Simulation summary

r2SCAN+D4 predicts that orthorhombic SrTe₂O₆ in Cmcm, No. 63 (remark: doubtful: it includes the strain energy of another functional's geometry) has a ΔHf of -1.67 eV per atom.

LDA gives monoclinic NiCoGeSi in P2₁, No. 4 (remark: doubtful: it includes the strain energy of another functional's geometry) a ΔHf of -0.34 eV per atom.

MACE-MPA-0+D3(BJ) (machine-learned potential) gives orthorhombic perovskite InLaO₃ a ΔHf of -2.77 eV per atom.

SevenNet-l3i5 (machine-learned potential) gives epsilon-InSe (remark: doubtful: it includes the strain energy of another functional's geometry) a ΔHf of -0.51 eV per atom. Measurements on InSe (rhombohedral, R3m) find a formation enthalpy of -118 kJ/mol (298 K).

PBE gives orthorhombic CuCoSi₂ in Pmn2₁, No. 31 a ΔHf of -0.21 eV per atom.

MS2 predicts that trigonal Hg₃Ru₉BC₂ in P-3m1, No. 164 (remark: doubtful: it includes the strain energy of another functional's geometry) has a ΔHf of 0.38 eV per atom.

vdW-DF-cx gives AgCuAl2O4 in P-6m2 a ΔHf of -2.13 eV per atom.

PBEsol gives monoclinic Al₃YN₄ in C2/m, No. 12 (remark: doubtful: it includes the strain energy of another functional's geometry) a ΔHf of -1.32 eV per atom.